Computed values

Crystal & Symmetry & Case & Theory & Remark & Result & lab value \\
\hline
Ca2HfP2Sb2Zr & P2/m, monoclinic & - & LAK & - & electronic density of states near the Fermi level (within about 0.4 eV) 0.145 states/eV per atom & - \\
Hf2N2S & P-3m1, trigonal & - & DFT (r2SCAN) & - & unit cell dimension a 3.569 Å; lattice constant c 6.400 Å; D_calc 9.809 g/cc; mean nearest-neighbour (NN) spacing 2.246 Å; shortest S nearest-neighbour distance 2.803 Å; maximum first-shell bond length around sulfur 3.119 Å & - \\
Pt-Cd compound Pt3Cd & Pm-3m, cubic & - & HISS+SOC & - & theoretical VBM–CBM gap 0.00 eV & - \\
Ti3GaB & Pm-3m & - & HSE12 & - & G_Hill 119.6 GPa; modulus of elasticity (Hill average) 283.4 GPa; second-order elastic constant C11 368.3 GPa; second-order elastic constant C12 40.72 GPa; second-order elastic constant C44 96.69 GPa; isotropic Poisson ratio (VRH) 0.185 & - \\
ZnSnSb2 & I-42d & - & hybrid DFT (HSE06) & - & theoretical minimum direct band gap 0.481 eV & band gap = 0.4 eV (chalcopyrite) \\
sodium indium tin fluoride (NaInSnF6) & P312, trigonal & -0.5% biaxial strain in the (0001) plane & SevenNet-0 (machine-learned potential) & - & strain-induced change in total energy 0.134 meV atom⁻¹; ⟨σ_∥⟩ (tension positive) -0.233 GPa & - \\
CsAlTe2 & C2 & - & DFT (r2SCAN) & doubtful & lowest zone-centre optic mode frequency (negative when imaginary) 20.86 cm-1; average electronic part of the relative permittivity 3.936; orientationally averaged refractive index in the long-wavelength limit 1.984 & - \\
Cd2ZnS2Te & I-4m2 & - & DFT (PBEsol) & - & second-order elastic constant C33 70.41 GPa; second-order elastic constant C44 19.20 GPa; isotropic Poisson ratio (VRH) 0.365; v_L (polycrystal) 3.928 km s⁻¹; speed of sound (shear waves, polycrystal) 1.811 km s⁻¹; elastic Debye temperature θ_D 206.2 K & - \\